First-principles data

C hopping between interstitial positions in cubic Al3Sc (space group Pm-3m) (at the highest saddle for diffusion in three dimensions, C next to 3 Al and 2 Sc) was studied in r2SCAN, where its nearest C–Al separation equals 1.87 Å, its nearest C–Sc separation equals 2.15 Å, its shortest distance from C to any Al site of the undistorted host lattice equals 1.53 Å and its C jump distance equals 1.67 Å.

the reaction Al(iPr-amd)Cl* → AlCl* + iPr-amd* on Al/Ni-terminated NiAl(110) (iPr-amd: N,N'-diisopropylacetamidinate) was studied in optB88-vdW//rev-vdW-DF2 (remark: the same calculation in rev-vdW-DF2 missed its lab check; the saddle has no imaginary mode on a rigid slab; DFT didn't follow the whole path), where its activation energy (Ea) relative to the adsorbed reactant state equals 1.05 eV.

Within r2SCAN+rVV10, lanthanum-doped wurtzite GaN (16.7% of cation sites) ((0001) film at -1% biaxial strain, one quasi-random Ga40La8N48 cell, single domain) is found to have a frozen-ion piezoelectric stress coefficient e33 of -1.02 C/m², an ionic contribution to the piezoelectric coefficient e33 of 1.80 C/m² and a clamped-ion C33 of 381 GPa.

A kink in the A step (close-packed, with a square microfacet) on the (111) surface of Cu (space group Fm-3m) (unreconstructed, from the vicinal (15 13 23) surface with kinks 11.4 Å apart and terraces 8.3 Å wide, for the Cu atom with 8 neighbours within 3.03 Å) was studied in PBEsol, where its outward displacement from the bulk position normal to the vicinal surface equals -0.08 Å, its mean signed deviation of bond lengths from their bulk values equals -1.1 % and its centre of the occupied d band (εd − EF) equals -2.51 eV.

the Si–Ge bond-breaking step in the wet etching of SiGe (modeled by the Si(GeH3)(OH)2-GeH3 cluster) by aqueous HF with HCl (3 further explicit waters, etchant at 1 mol/L, its parts already together, associative path) was studied in LC-ωPBE-D3(BJ)/SMD//B3LYP-D4 (remark: this method missed its lab check; ωB97M-V's barriers for Ge and SiGe are far above those from measured etch rates), where its Gibbs energy of activation at 25 °C taken as the largest increase from the reactants or any preceding minimum equals 93.9 kJ/mol and its log10 of the Eyring rate constant per bond (s⁻¹) at 25 °C and 1 M preassociated etchant equals -3.7.

The reaction [CH2O3S]H* + RuO4 → [CH2O3S]ORuO2(OH)* at a full inhibitor layer of methanesulfonic acid (bound by MeSO3H + NH2* → CH3SO3* + NH3; 3.4 per nm²), less one molecule per cell, on non-crystalline Si3N4 with 4.3 surface NH2 and 4.3 surface NH per square nanometer (1.16 nm² cell) was studied in r2SCAN+rVV10 (remark: not checked against measurements; its edge-sharing tetrahedra may be unusually reactive; one patch of a glass that a learned potential made; the slab has a lower form), where its ΔE, separated reactants → adsorbed products equals -0.97 eV.

Aluminum–vanadium divacancy in tetragonal Al3V (space group I4/mmm) (D022 structure) was studied in r2SCAN + transition-state theory with r2SCAN vibrations (remark: this method missed its lab check on diffusion in compounds; a lower path may exist; uses lower magnetic states in which it wasn't relaxed), where its lg D of the defect itself, ⊥ c, 300 °C, D in cm² s⁻¹ equals -18.5.

A Si atom (bonded to 3 O at 1.61 to 1.63 Å and 1 N at 1.71 Å; 2.5 Å into the amorphous SiO2 from the interface) in a stack of Si3N4 with an overlayer of SiO2 was studied in PBEsol ΔSCF on HSE06 geometries (remark: atoms' shifts narrowly missed their lab check; one small model of the interface; the frozen core made Si's shifts 12% too large in test molecules; includes this model's interface dipole), where its Si 2p chemical shift from the average binding energy in the bulk-like region of the amorphous Si3N4 equals 1.23 eV, its initial-state contribution to the Si 2p core-level shift relative to the mean line inside the amorphous Si3N4 equals 0.49 eV and its Si 2p final-state shift vs. the mean BE inside the a-Si3N4 layer equals 0.74 eV.

a shorted capacitor of polar (Pca21) Hf0.5Zr0.5O2 (001) between RuAl(110) electrodes (4 cation planes thick, ordered alloy, CsCl-type RuAl strained to fit the film, abrupt single-domain model, polarization counted from cubic fluorite, at the interface that the polarization points toward) was studied in r2SCAN+rVV10 (remark: not checked against measurements; the film reconstructed here), where its out-of-plane separation Δz between the film's outermost cations and the electrode's terminating plane equals 2.42 Å, its vertical buckling in the electrode's terminating layer at the interface equals 0.53 Å, its QTAIM charge per unit area on the closer half of the electrode equals 0.57 e/nm², its Bader atomic charge averaged over the film's outermost O atoms equals -1.38 e and its largest outward offset of the film's O from its terminal cation layer equals 0.90 Å.

Within DD-PBE0 on HSE06 geometries, the Pt-H pair (Pt(Si)–H(i)) in diamond cubic Si (charge 0, spin 1/2, about Cs symmetry, nucleus: Si with 3 Si at 2.33 to 2.38 Å, 1 H at 2.35 Å and 1 Pt at 2.37 Å, 2.37 Å from the atom with the most spin, mean of 2 alike) (remark: the isotropic part lacks core polarization) is found to have a ²⁹Si a_iso of -47.7 MHz and an anisotropic part b of the silicon-29 hyperfine interaction (where A∥ = a + 2b) of -18.1 MHz.

W replacing Ti in tetragonal BaTiO3 (space group P4mm) was studied in r2SCAN with HSE06 band edges (remark: the perfect host is probably unstable at 0 K; a further charge may be stable), where its highest stable charge q equals 2 e and its lowest value of q among the stable charge states equals 0.00 e.

an isolated Ru adatom on W(110) with 25% Ga in the top layer was studied in r2SCAN+rVV10 (remark: the added element's arrangement is assumed), where its nearest-neighbour distance to W at the saddle point for the most facile hop equals 2.25 Å, its height h at the TS of the most favorable hop, above the top atom of the clean surface equals 1.47 Å, its QTAIM (Bader) charge at the saddle point of the lowest-barrier hop equals -0.46 e and its adatom local spin magnetic moment, magnitude, by Hirshfeld analysis at the saddle of the minimum-barrier hop equals 0.77 μB.

a supported Ag_2 cluster on bare GaN(10-10) (lowest form found, unreacted with the surface) was studied in rev-vdW-DF2 (remark: the same calculation in r2SCAN+rVV10 missed its lab check), where its island binding energy per atom with respect to well-separated adatoms (> 0 if bound) equals 0.51 eV, its E_detach (one atom to an isolated adatom) equals 1.02 eV, its energy per atom relative to the bulk metal equals 0.80 eV and its Eb/n relative to isolated gas-phase atoms (positive = bound) equals 1.97 eV.

the gas-phase reaction e + IF7 → IF6 + F⁺ + 2e was studied in r2SCAN-D4//ωB97X-D3(BJ) (remark: not checked against measurements), where its thermochemical threshold at 0 K equals 18.94 eV.

the gas-phase dissociation AlCl3(C2H4) → AlCl2(C2H4) + Cl was studied in r2SCAN-D4//ωB97X-D3(BJ) (remark: not checked against measurements), where its bond dissociation energy at 0 K equals 4.26 eV.

The ligand transfer O* + SO2Cl2 → O-SO2Cl* + Cl*, which hands Cl to a top Zr atom (originally bonded to 6 O) on bare monoclinic ZrO2(-111) (1.33 nm² cell) was studied in transition-state theory on ωB97M-V//r2SCAN+rVV10 (remark: not checked against measurements), where its log10 of the rate in s⁻¹ at which a free site reacts over the barrier with the gas at 1 Torr, 150 °C equals 3.8, its log10 of the rate in s⁻¹ at which a free site reacts over the barrier with the gas at 1 Torr, 250 °C equals 3.1, its log10 of the rate in s⁻¹ at which a free site reacts over the barrier with the gas at 1 Torr, 350 °C equals 2.8, its lg(k/s⁻¹) at 150 °C, reactant already adsorbed equals 3.9, its lg(k/s⁻¹) at 250 °C, reactant already adsorbed equals 5.6 and its lg(k/s⁻¹) at 350 °C, reactant already adsorbed equals 6.7.

Within rev-vdW-DF2 on r2SCAN+rVV10 geometries, the reaction Si-Si + H2O → Si-OH + H-Si of one molecule with one Si-Si bond in hydrogenated silicon-rich silicon nitride (SRN, a-SiN:H, H atomic fraction 13%) represented by Si52N56H16 (at one 2.58 Å bond picked as typical, with the attacked Si bonded to 3 N and 1 Si, and the leaving Si to 3 N and 1 Si at angles of 100°, 117° and 123° to the bond) (remark: barely checked against measurements; the glass is a bond-switching model; other bonds change too; probably about 0.2 eV too low, to judge by coupled cluster on molecules; the highest of 2 saddles) is found to have a TS energy (relative to the isolated molecule and bare glass) of 1.64 eV and a reaction barrier measured from the molecule's most stable state beside the bond of 1.37 eV.

Within r2SCAN-D4//PBE0-D3(BJ), the gas-phase reaction AsMe2(iBu) → AsMe2 + iBu is found to have a bond dissociation energy at 298 K (as an enthalpy) of 238.5 kJ/mol.

Within PBEsol on HSE06 geometries, Ni on Si's site in 4H-SiC (space group P63mc) (4H polytype, charge -1, spin 3/2, on the hexagonal site of Si, about C3v symmetry, nucleus: Ni with 4 C at 1.97 to 1.99 Å, part of the defect and with the most spin) is found to have a local spin population from Voronoi analysis of 1.381 electrons.

Within transition-state theory on r2SCAN+rVV10, the reaction O-H* + O-Mg(C5H5)* → (O)2Mg* + CpH (later ligand exchange; following O-H* + MgCp2 → O-Mg(C5H5)* + CpH; the grafted Mg is bonded to one O and one OH of the surface) on amorphous InGaZnO4 surface bearing 6.9 OH groups per nm² (1.16 nm² cell) (remark: this method missed its lab check on barriers; may be largely strain; one patch of a glass that a learned potential made; the products lie above the transition state) is found to have a log10(k/s⁻¹) at 100 °C of 5.3, a log10(k/s⁻¹) at 200 °C of 6.8, a log10(k/s⁻¹) at 300 °C of 7.8 and a log10(k/s⁻¹) at 400 °C of 8.5.

a Co adatom on Mo(110) (unreacted with the surface) was studied in RPBE (remark: the same calculation in r2SCAN+rVV10 missed its lab check), where its Eb = E_slab + E_atom − E_slab+atom equals 3.95 eV.

gaseous SiF3(OiPr) (name: trifluoro(isopropoxy)silane) was studied in PBE0-D3(BJ)//ωB97X-D3(BJ) (remark: not checked against measurements; the ion is at best metastable), where its anion VDE equals 2.01 eV.

HfO2 (Pca2₁) doped with Si at 6.25% of the cation sublattice (clamped to the polar phase's (001) plane at 0% biaxial strain, in its own lowest orientation, one quasi-random Hf30Si2O64 cell) was studied in r2SCAN+rVV10, where its mean atomic charge of Si from Bader analysis equals 3.30 e, its mean atomic charge of Hf from Bader analysis equals 2.73 e and its mean atomic charge of O from Bader analysis equals -1.38 e.

Co(0001) with adsorbed CH3CH2CO was studied in optB88-vdW//rev-vdW-DF2 (remark: the same calculation in rev-vdW-DF2 missed its lab check), where its formation energy referenced to gas-phase CH4, H2O and H2 equals 2.23 eV.